Calculated properties

1. Al(N(CH3)2)2(Me-amd) adsorbed on Al-terminated θ-CuAl2(001), Me-amd: N,N'-dimethylacetamidinate: detailed balance with unit sticking on rev-vdW-DF2 (remark: this method missed its lab check on binding energies) log10 of the desorption rate constant in s⁻¹ (200 °C) -2.7, log10 of the desorption rate constant in s⁻¹ (300 °C) 2.0, log10 of the desorption rate constant in s⁻¹ (400 °C) 5.2
2. amorphous SiO2 with 4.1 OH per nm², Mo(CO)6 adsorbed on a full inhibitor layer of butyltrihydroxysilane (bound by Si(nBu)(OH)3 + H* → SiC4H11O2* + H2O; 2.8 per nm²), 1.45 nm² cell: HSE06-D3(BJ)//r2SCAN+rVV10 (remark: not checked against measurements; one patch of a glass that a learned potential made; the slab has a lower form) molecular adsorption energy (negative if bound) -0.71 eV
3. InGaZnO4 (amorphous), O atom (neighbours Ga at 1.91 Å (which has 4 O), Zn at 1.93 Å (4 O), Zn at 2.13 Å (4 O), In at 2.18 Å (3 O); 2.52 Å from the defect) at an O vacancy (charge 0; the missing O was bonded to 3 In and 1 Zn; nearest metals In at 1.3 Å, In at 2.1 Å, Zn at 2.2 Å, In at 2.9 Å and Ga at 3.0 Å): r2SCAN with half a core hole (remark: such values missed their lab check; a learned potential made the glass) shift of the onset of the O K-edge absorption (relative to the same atom without the defect) -0.16 eV, shift of the centroid of the O K-edge absorption (relative to the same atom without the defect) -0.24 eV
4. aqueous conversion of [Mg(C2H4O7P2)(H2O)4]²⁻ (octahedral, singlet, ligand bound by 2 phosphoryl O, protonated at alcohol O) to [Mg(C2H5O7P2)(OH)(H2O)]²⁻ (tetrahedral, singlet, ligand bound by 2 phosphoryl O, protonated at alcohol O and phosphoryl O), balanced by liquid water; ligand, in any protonation state: 1-hydroxyethane-1,1-diphosphonate: ωB97M-V/SMD//B3LYP-D4 with no outer waters (remark: not checked against measurements) standard Gibbs energy change at 25 °C 25.0 kJ/mol
5. reaction Ru(tmm)(CO)2* → Ru(CO)2* + tmm* on Ru(0001) precovered with 9.8 O per nm², 1.02 nm² cell, tmm: trimethylenemethane: harmonic transition-state theory on optB88-vdW//rev-vdW-DF2 (remark: the same calculation in rev-vdW-DF2 missed its lab check on clean surfaces' barriers; the layer rearranges into a higher form than its reference, and a lower one may exist; the barrier may be too low, as DFT didn't follow the whole path; DFT didn't follow the whole path) log10 of the forward rate constant in s⁻¹ (200 °C) -23.7, log10 of the forward rate constant in s⁻¹ (300 °C) -17.5, log10 of the forward rate constant in s⁻¹ (400 °C) -13.1, log10 of the backward rate constant in s⁻¹ (300 °C, per site at unit coverages) -22.4
6. H-covered Si(100)-p(2×1) with all dimers doubly occupied (one H per dimer Si), C atom (in C5H13AlO; bonded to 3 H and C; one of 2 alike) of reacted AlMe2(OiPr) (inserted into a surface Si-Si bond), coverage = 0.85/nm2: r2SCAN ΔSCF on r2SCAN+rVV10 geometries (remark: its lab check passed, but had no case like this; other products may be lower) core-level C 1s binding energy (from the vacuum level of the adsorbate-free surface, calibrated to one measured line) 289.92 eV
7. BH2Cl(ads) → BHCl(ads) + H(ads) on the Rh(111) surface: r2SCAN+rVV10//rev-vdW-DF2 (remark: the same calculation in rev-vdW-DF2 missed its lab check; no saddle was found on the path; the slab's lower magnetic state isn't used; further bonds break past the saddle; the top lies below the separated reactants or products) energy of the proposed path's top above the adsorbed reactant 0.01 eV, energy of the proposed path's top relative to the gas-phase reactant -2.68 eV
8. rutile TiO2 with 2 Al for Ti and 1 O vacancy in 8 formula units, lowest arrangement found, (100) film at -1% biaxial strain, space group P1: r2SCAN+rVV10 (remark: not checked against measurements) calculated band gap 2.57 eV
9. wurtzite AlN (space group P63mc), C on N's site next to interstitial H, charge -1, spin 1/2, about Cs symmetry, nucleus: Al with 3 N at 1.90 to 1.92 Å and 1 C at 1.92 Å, 3.64 Å from the atom with the most spin: hybrid DFT (HSE06) (remark: this charge is never the stable one; the isotropic part lacks core polarization) principal ²⁷Al hyperfine value (smallest in size) 158 MHz, principal ²⁷Al hyperfine value (middle in size) 159 MHz, principal ²⁷Al hyperfine value (largest in size) 195 MHz
10. (111)-oriented CoSi2 with a bare surface ending in the atomic planes Si, Co, Si, surface Co atom (bonded to 7 Si, and to S of the adsorbate; 0.7 Å below the adsorbate-free surface's top heavy atom) beside reacted SOCl2 (split into OS (on Co and Si) and 2 × Cl (on Co and Si)), coverage = 0.91/nm2: RPBE ΔSCF on r2SCAN+rVV10 geometries (remark: its lab check passed, but had no case like this; its calibration, in a metal, may not carry over; other products may be lower) core-level Co 2p3/2 binding energy (from the Fermi level, calibrated to one measured line) 778.60 eV
11. the gas-phase reaction BEtCl2 → BHCl2 + C2H4: transition-state theory on CCSD(T)//PBE0-D3(BJ) (remark: not checked against measurements) log10 of the high-pressure rate constant in s⁻¹ (200 °C) -8.3, log10 of the high-pressure rate constant in s⁻¹ (300 °C) -4.6, log10 of the high-pressure rate constant in s⁻¹ (400 °C) -2.0
12. cubic W (space group Im-3m), Br at a substitutional site: r2SCAN + defect scattering theory (remark: spin-orbit coupling would change it) residual resistivity in the dilute limit 10.3 μΩ cm per at.%
13. EtCOOH adsorbed on bare RuO2(110), coverage 0.85 per nm², intact: r2SCAN+rVV10 (remark: this method missed its lab check; the slab's magnetism is unchecked; the slab's magnetism is probably much exaggerated; at best metastable, as a reacted form is lower in r2SCAN+rVV10) adsorption energy (negative if bound) -1.90 eV
14. amorphous In-Ga-Zn-O (In:Ga:Zn = 1:3:2), O atom (bonded to 1 In and 2 Ga; 3.82 Å from the defect) at interstitial H (charge +1; as a hydroxyl; nearest metals Ga at 2.4 Å, Ga at 2.5 Å, Ga at 2.5 Å, Ga at 2.7 Å and In at 3.2 Å): DFT (r2SCAN) (remark: not checked against measurements; a learned potential made the glass; without the cell's charged background, about 0.2 eV higher per unit of positive charge; with the core hole its sign may differ) initial-state O 1s binding-energy shift (relative to its element's mean in the defect-free film) 0.13 eV, initial-state O 1s binding-energy shift (relative to the same atom without the defect) 0.16 eV
15. a-Al2O3 with a surface OH coverage of 7.2 per nm², reaction O-H* + MoOCl4 → O-MoOCl3* + HCl, 1.11 nm² surface unit cell: HSE06-D3(BJ)//r2SCAN+rVV10 (remark: r2SCAN+rVV10 missed its lab check on barriers; one patch of a glass that a learned potential made; other bonds change too; the slab has a lower form) transition-state energy (relative to the separated reactants) -1.38 eV
16. aqueous conversion of [Zr(C2H2O3)(OH)2(H2O)3] (distorted pentagonal bipyramidal, singlet, ligand bound by 1 alcohol O and 1 carboxyl O) to [Zr(C2H2O3)(OH)2(H2O)2] (octahedral, singlet, ligand bound by 1 alcohol O and 1 carboxyl O), balanced by liquid water; ligand, in any protonation state: glycolate: PBE0-D3(BJ)/SMD//B3LYP-D4 with no outer waters (remark: not checked against measurements) standard Gibbs energy change at 25 °C -15.7 kJ/mol
17. a-GaZnO (Ga:Zn = 5:1), Ga atom (bonded to 4 O; 3.54 Å from the defect) at an O vacancy (charge +2; the missing O was bonded to 3 Ga; nearest metals Ga at 2.3 Å, Ga at 2.3 Å, Ga at 2.6 Å, Ga at 2.8 Å and Ga at 3.5 Å): DFT (r2SCAN) (remark: not checked against measurements; a learned potential made the glass; without the cell's charged background, about 0.2 eV higher per unit of positive charge; with the core hole its sign may differ) initial-state Ga 1s binding-energy shift (relative to its element's mean in the defect-free film) -0.66 eV, initial-state Ga 1s binding-energy shift (relative to the same atom without the defect) -0.05 eV
18. AlH(iPr-amd) adsorbed on Co(0001), iPr-amd: N,N'-diisopropylacetamidinate: rev-vdW-DF2 (remark: some starts fell apart, so it may be short-lived) net Bader charge on the adsorbate 0.19 e, work function change on adsorption (one adsorbate per 1.33 nm²) -1.07 eV, highest harmonic wavenumber of the adsorbate 3055 cm-1
19. aqueous cleavage of the In-O bond of In(OH)2(H2O)-OGa(OH)2(H2O) (a cluster model of an oxide of In, Ga, Zn or Sn, such as IGZO or ITO) by HF with H3O⁺, explicit solvation by 3 extra waters, 1 molar etchant in preassociated form, bond from metal to entering group formed first: ωB97M-V/SMD//B3LYP-D4 (remark: this method missed its lab check; the metal has fewer neighbors than in many solids, so may react far more easily than its film; the metal may hold too few waters; ωB97M-V's barriers on metals are below measured ones; forms with a further bridge, which can be much lower, were left out) gas-phase electronic part of the Gibbs energy barrier at 25 °C 62.6 kJ/mol, continuum solvation part of the Gibbs energy barrier at 25 °C -7.4 kJ/mol, zero-point part of the Gibbs energy barrier at 25 °C -2.0 kJ/mol, thermal enthalpy part of the Gibbs energy barrier at 25 °C -3.9 kJ/mol, entropic (-TΔS) part of the Gibbs energy barrier at 25 °C 7.3 kJ/mol
20. P-doped silica glass (PSG, atomic P/Si = 1/8, Si32P4O74 supercell), one HF molecule, at the bottleneck of one simulation cell, centered 2.12 Å from the nearest atom of the unperturbed glass, shortest guest–host contact H···O 1.96 Å: PBE0-D3(BJ) on r2SCAN+rVV10 geometries (remark: not checked against measurements; the glass is a bond-switching model; a lower path may be missing) barrier to permeation (highest point of the easiest path through the glass, relative to the free gas) 0.11 eV, barrier to diffusion (highest point of the easiest path through the glass, relative to the lowest site) 0.78 eV
21. reaction ZrI2* → ZrI* + I* on Si-terminated ZrSi2(021) (axes c < a < b): harmonic transition-state theory on optB88-vdW//rev-vdW-DF2 (remark: the same calculation in rev-vdW-DF2 missed its lab check on barriers) log10 of the forward rate constant in s⁻¹ (200 °C) 6.2, log10 of the forward rate constant in s⁻¹ (300 °C) 7.3, log10 of the forward rate constant in s⁻¹ (400 °C) 8.0, log10 of the backward rate constant in s⁻¹ (300 °C, per site at unit coverages) 7.9
22. a free-standing (101) film of 5 cation layers cut from tetragonal (P42/nmc) HfO2, indexed on a 3.6 × 3.6 × 5.2 Å cell, with 4 × (O added as a peroxide) on each face per 45 Å² cell: r2SCAN+rVV10 (remark: not checked against measurements; the film left that phase as it relaxed, and what it became depends on the search) mean cation Bader charge in cation layer 1 (counted from the face with the higher vacuum level) 2.63 e, mean cation Bader charge in cation layer 2 (counted from the face with the higher vacuum level) 2.67 e, mean cation Bader charge in cation layer 3 (counted from the face with the higher vacuum level) 2.67 e, mean cation Bader charge in cation layer 4 (counted from the face with the higher vacuum level) 2.66 e, mean cation Bader charge in cation layer 5 (counted from the face with the higher vacuum level) 2.64 e
23. freestanding rutile-type TiO2 (P42/mnm) nanosheet with (100) faces and a thickness of 3 cation layers, adsorbate-free: r2SCAN on r2SCAN+rVV10 geometries (remark: not checked against measurements; these methods wrongly put other TiO2 phases below rutile) energy relative to the bulk rutile (P42/mnm) phase 581.6 meV per cation
24. appearance of O⁺ from gaseous IrOF4 under electron impact (co-products: IrF4 + 2 e⁻): B2GP-PLYP-D3(BJ)//ωB97X-D3(BJ) (remark: not checked against measurements) thermochemical threshold energy at 0 K 16.63 eV
25. slab model of the orthorhombic Pca21 ZrO2 (100) surface (free-standing, 6 cation layers), polar axis c, 1×2 cell, bare, doped with 1 Ge for Zr per 51 Å² cell, dopants in the outermost cation layer: PBEsol on r2SCAN+rVV10 geometries (remark: the same calculation in r2SCAN+rVV10 missed its lab check; includes the doped film's leaving its phase with the dopants in the middle) segregation energy from the film's middle (negative if favorable) -0.175 eV per Ge
26. splitting off of C from adsorbed CNH, leaving adsorbed NH, on Si-terminated tetragonal MoSi2(112): harmonic transition-state theory on rev-vdW-DF2 (remark: this method missed its lab check on barriers; the barrier may be too low, as DFT didn't follow the whole path) log10 of the forward rate constant in s⁻¹ (200 °C) 3.1, log10 of the forward rate constant in s⁻¹ (300 °C) 4.9, log10 of the forward rate constant in s⁻¹ (400 °C) 6.2
27. β-Ga2O3 (space group C2/m), Mg on Ga's site next to a vacancy of O, charge -1, on the O site with 3 Ga at 1.84 to 1.94 Å and the Ga site with 6 O at 1.94 to 2.07 Å, atom: Ga with 3 O at 1.88 to 1.94 Å and 1 Ga at 2.50 Å, 1.6 Å from the defect: PBEsol ΔSCF on r2SCAN geometries (remark: such values missed their lab check, which had only other elements) core-level Ga 2p binding-energy shift (relative to the same site in the perfect crystal) -0.63 eV, core-level Ga 2p binding-energy shift (relative to the mean over Ga's sites in the perfect crystal) -0.56 eV
28. unsupported 6-cation-layer Hf0.5Zr0.5O2 (100) slab cleaved from the antipolar Pbca phase, indices for lattice parameters 10.0, 5.2 and 5.1 Å, cation planes alternately Hf and Zr, ε_biaxial = -3%, pristine surfaces: PBEsol on r2SCAN+rVV10 geometries (remark: not checked against measurements) energy of the equally strained crystal that it was cut from relative to the bulk monoclinic (P21/c) phase without strain 114.0 meV per cation
29. hexagonal B2LuRu3 (space group P6/mmm), cell and coordinates from the r²SCAN meta-GGA: hybrid DFT (HSE06) ballistic conductance per area (across the (0001) plane) 0.893 ×10¹⁵ S/m², ballistic conductance per area (across the (10-10) plane) 0.624 ×10¹⁵ S/m², ballistic conductance per area (across the (11-20) plane) 0.635 ×10¹⁵ S/m², ballistic conductance per area (across the (10-11) plane) 0.818 ×10¹⁵ S/m²
30. isolated system of one neutral technetium atom and one neutral gold atom, lowest-energy electronic solution found: scalar-relativistic r2SCAN highest occupied orbital energy (0.4 Å apart) -3.77 eV, highest occupied orbital energy (0.45 Å apart) -3.40 eV, highest occupied orbital energy (0.5 Å apart) -3.66 eV, highest occupied orbital energy (0.6 Å apart) -3.62 eV, highest occupied orbital energy (0.7 Å apart) -3.59 eV, highest occupied orbital energy (0.8 Å apart) -4.49 eV
31. ε-NTa (space group P-62m), cell and coordinates from the r²SCAN meta-GGA: LAK product ρλ of resistivity and mean free path (constant mean free path, along a) 36.6 ×10⁻¹⁶ Ω m², product ρλ of resistivity and mean free path (constant mean free path, along c) 42.9 ×10⁻¹⁶ Ω m², product ρλ of resistivity and mean free path (constant mean free path, from the conductivity's mean over directions) 38.4 ×10⁻¹⁶ Ω m²
32. β-Si3N4(0001) surface with 6.0 NH2 and 6.0 NH groups per nm², surface N atom (bonded to 2 H, and to C of the adsorbate; accepting an H bond from N; 0.7 Å above the adsorbate-free surface's top heavy atom) beside reacted W(CO)6 (turned into C6H2NO6W (with NH2 from the slab, on Si)), coverage = 0.67/nm2: r2SCAN ΔSCF on r2SCAN+rVV10 geometries (remark: its lab check passed, but had no case like this; other products may be lower) core-level N 1s binding energy (from the vacuum level of the adsorbate-free surface, calibrated to one measured line) 403.73 eV, core-level N 1s binding-energy shift (relative to the substrate's own line) 3.31 eV, initial-state part of the N 1s shift (relative to the substrate's own line) 2.73 eV, final-state (screening) part of the N 1s shift (relative to the substrate's own line) 0.58 eV